ZrTaN3 (space group Ibca); r²SCAN; density ρ: 8.49 g/cm^3; cohesive energy of the solid: 7.14 eV/atom
VMn7C2 (space group P4/mmm); r²SCAN; enthalpy of formation: -0.1 eV/atom
hexagonal VCr3S8 (space group #194); r²SCAN; calculated band gap: 0.4 eV
tetragonal Al2Mn4B4O12Te (space group #121), transition: Néel; r2SCAN+U fit to orders, Monte Carlo; Néel temperature from energy mapping: 16 K
KNaTi2Te4 (space group P2/c), (010) surface; r²SCAN; E_surf: 0.2 J/m^2
tetragonal BiRu2La5 (space group #140); r²SCAN; net magnetic moment μ: 0.0 μB/atom
orthorhombic NiCa4O5 (space group #44); r2SCAN+U; cell volume per atom: 13 Å3/atom
orthorhombic lanthanum fluoride (LaF3) (space group #62); r²SCAN; bulk modulus B: 99 GPa [observed: LaF3 (tysonite, P-3c1): bulk modulus 104.9 GPa]
orthorhombic HfMn3SrN5 (space group #63); HSE06; enthalpy of formation: -0.7 eV/atom
monoclinic TiPdO4(100) surface (space group #13); r²SCAN; E_surf: 1.3 J/m^2
Y4MnFe3O12 (space group P21/c); r²SCAN; max. atomic moment: 3.80 μB; magnetisation μ_0M: 0.21 T; FM stabilisation energy against the most favourable competing order: -190 meV per magnetic atom
monoclinic UAu2Te6 (space group #11); r2SCAN+rVV10 (remark: the magnetic order is undecided); net magnetic moment μ: 0.0 μB/atom
orthorhombic Mg10Bi2Te7 (space group #44), light: 520, lifetime: 1, gap: G0W0, bands: semilocal; a photovoltaic cell's simulation (drift-diffusion, with G0W0's gap and AMSET on r2SCAN's bands); power conversion efficiency under 520 nm laser illumination: 0.00 %
orthorhombic MnC6S(100) surface (space group #38); r2SCAN+rVV10; E_surf: 0.2 J/m^2
orthorhombic Cr2O3H3Cl3 (space group #43); r2SCAN+U; energy of the lowest non-altermagnetic order relative to the lowest altermagnetic order: -0.4 meV per magnetic atom
tetragonal In2PtSe5 (space group #119); r2SCAN+rVV10; density ρ: 6.67 g/cm^3; formation energy with respect to competing phases: 23 meV/atom; cohesive energy of the solid: 3.68 eV/atom
rhombohedral W28Ti21C34 (space group #146); r²SCAN; shear modulus G: 151.5 GPa; modulus of elasticity: 389 GPa
tetragonal NiMn2As2 (space group #115); r²SCAN; calculated band gap: 0.0 eV
monoclinic AlGaS3(110) surface (space group #9); r²SCAN (remark: may be polar); E_surf: 0.5 J/m^2
rhombohedral VGaFe2O6 (space group #146), start: HSE06; spin-polarised G₀W₀@HSE06 (with r2SCAN+U's spin-orbit coupling added); HSE06+G0W0 band gap with spin-orbit coupling: 2.22 eV; CBM spin splitting (G0W0+SOC, HSE06 starting point): 1.80 eV; energy of the lowest unoccupied d state above the CBM (G0W0 on HSE06, with SOC): 0.00 eV
triclinic TiAg5S4 (space group #2); r2SCAN+rVV10; calculated band gap: 1.3 eV
rhombohedral IrScS3 (space group #148); r2SCAN+rVV10; cell volume per atom: 19 Å3/atom
Sn2SiO6 (space group Pnma); r2SCAN+rVV10; density ρ: 5.73 g/cm^3; formation energy with respect to competing phases: 232 meV/atom; cohesive energy of the solid: 5.29 eV/atom
ThTi6N2 (space group P21212); r²SCAN; cell volume per atom: 16 Å3/atom
rhombohedral SnAlCoFe7 (space group #160), compare: mixture; LDA; volume in the local-density approximation: 11.39 Å3/atom; E_f (LDA): 0.032 eV/atom; largest atomic magnetic moment in the local density approximation: 2.46 μB
La2GeTe4 (space group Cmcm); r2SCAN+rVV10; net magnetic moment μ: 0.0 μB/atom
V4CrGa3 (space group P4/mmm); r²SCAN; shear modulus G: 67 GPa; modulus of elasticity: 168 GPa
LiMn2O3 (space group P-1), double counting: following, bands: pbesol, kelvin: 600; PBEsol+DMFT at 600 K, paramagnetic; DMFT band gap in the paramagnetic phase: 2.1 eV; max. long-lived local moment m_z (DMFT, PM phase): 4.79 μB; max. local √⟨m_z²⟩ (DMFT): 4.81 μB
tetragonal SnPt2 (space group #139); r2SCAN+rVV10; density ρ: 14.79 g/cm^3; cohesive energy of the solid: 5.63 eV/atom; total DOS at the Fermi energy: 0.33 per eV per atom
cubic RuMn(100) surface (space group #221); r²SCAN; E_surf: 2.5 J/m^2
rhombohedral Ni2Co3Fe5 (space group #166); r²SCAN; bulk modulus B: 191 GPa
rhombohedral Ni4BaO8 (space group #166); r2SCAN+U; shear modulus G: 46 GPa; modulus of elasticity: 119 GPa